DFT results

La4PdIn12 (Im-3m) by r2SCAN meta-GGA => interband ε2 (3 eV) 8.8, interband ε2 (5 eV) 8.4
BiNi4Sb3Sr2 (P-4m2) by r2SCAN meta-GGA => interband ε2 (0.5 eV) 73, interband ε2 (0.75 eV) 37, interband ε2 (1 eV) 29, interband ε2 (1.25 eV) 14, interband ε2 (1.5 eV) 12, interband ε2 (2 eV) 8.0
NiRhSn4 (I4/mcm) by r2SCAN meta-GGA => interband ε2 (0.5 eV) 50, interband ε2 (0.75 eV) 44, interband ε2 (1 eV) 35, interband ε2 (1.25 eV) 35, interband ε2 (1.5 eV) 32, interband ε2 (2 eV) 22
Mo2TaTi (Fm-3m) by r2SCAN meta-GGA => interband ε2 (3 eV) 19, interband ε2 (5 eV) 18
HfMnRhZr (P4mm) by r2SCAN meta-GGA => interband ε2 (3 eV) 22, interband ε2 (5 eV) 12
Ge6Pr2Zn3 (Cmcm) by r2SCAN meta-GGA => interband ε2 (0.5 eV) 40, interband ε2 (0.75 eV) 23, interband ε2 (1 eV) 24, interband ε2 (1.25 eV) 26, interband ε2 (1.5 eV) 29, interband ε2 (2 eV) 25
KSe2Yb (R-3m) by r2SCAN+rVV10 => interband ε2 (0.5 eV) 2.5, interband ε2 (0.75 eV) 5.0, interband ε2 (1 eV) 2.7, interband ε2 (1.25 eV) 1.1, interband ε2 (1.5 eV) 3.0, interband ε2 (2 eV) 0.47
Heusler LuPd2In (Fm-3m) by r2SCAN meta-GGA => interband ε2 (3 eV) 4.8, interband ε2 (5 eV) 7.9
Ni3P4Y2 (P-4m2) by r2SCAN meta-GGA => interband ε2 (3 eV) 13, interband ε2 (5 eV) 8.5
AgAlBa2 (P21/m) by r2SCAN meta-GGA => interband ε2 (3 eV) 6.7, interband ε2 (5 eV) 2.8
Ag7Al5Y (Imm2) by r2SCAN meta-GGA => interband ε2 (3 eV) 13, interband ε2 (5 eV) 4.8
B2Co2La2N3Y (I4/mmm) by r2SCAN meta-GGA => interband ε2 (3 eV) 8.8, interband ε2 (5 eV) 5.8
La3Ir2 (P-3m1) by r2SCAN meta-GGA => interband ε2 (3 eV) 17, interband ε2 (5 eV) 11
Li2Mg2PdRuSn2 (P-4m2) by r2SCAN meta-GGA => interband ε2 (3 eV) 9.0, interband ε2 (5 eV) 7.8
AlCu6Y2 (P-3m1) by r2SCAN meta-GGA => interband ε2 (0.5 eV) 104, interband ε2 (0.75 eV) 66, interband ε2 (1 eV) 48, interband ε2 (1.25 eV) 43, interband ε2 (1.5 eV) 28, interband ε2 (2 eV) 12
CaCuSi2 (P21/m) by r2SCAN meta-GGA => interband ε2 (0.5 eV) 15, interband ε2 (0.75 eV) 26, interband ε2 (1 eV) 27, interband ε2 (1.25 eV) 18, interband ε2 (1.5 eV) 15, interband ε2 (2 eV) 15
NiPtZn3 (C2/c) by r2SCAN meta-GGA => interband ε2 (0.5 eV) 67, interband ε2 (0.75 eV) 35, interband ε2 (1 eV) 24, interband ε2 (1.25 eV) 19, interband ε2 (1.5 eV) 18, interband ε2 (2 eV) 16
BFe2Si2Y (P4/mmm) by r2SCAN meta-GGA => interband ε2 (3 eV) 14, interband ε2 (5 eV) 11
As2RhRuSr (I-4m2) by r2SCAN meta-GGA => interband ε2 (3 eV) 9.5, interband ε2 (5 eV) 7.3
Y6InSe5 (C2/m) by r2SCAN+rVV10 => interband ε2 (0.5 eV) 26, interband ε2 (0.75 eV) 12, interband ε2 (1 eV) 7.4, interband ε2 (1.25 eV) 8.9, interband ε2 (1.5 eV) 11, interband ε2 (2 eV) 9.4
La6MgRu2 (C2/m) by r2SCAN meta-GGA => interband ε2 (3 eV) 14, interband ε2 (5 eV) 5.9
CaPd3Au2 (P6/mmm) by r2SCAN meta-GGA => interband ε2 (3 eV) 9.6, interband ε2 (5 eV) 4.5
type-I clathrate Ba4Si23 by r2SCAN meta-GGA => interband ε2 (0.5 eV) 69, interband ε2 (0.75 eV) 30, interband ε2 (1 eV) 26, interband ε2 (1.25 eV) 14, interband ε2 (1.5 eV) 8.2, interband ε2 (2 eV) 5.4
Au2Gd (I4/mmm) by r2SCAN meta-GGA => interband ε2 (0.5 eV) 20, interband ε2 (0.75 eV) 14, interband ε2 (1 eV) 15, interband ε2 (1.25 eV) 21, interband ε2 (1.5 eV) 23, interband ε2 (2 eV) 14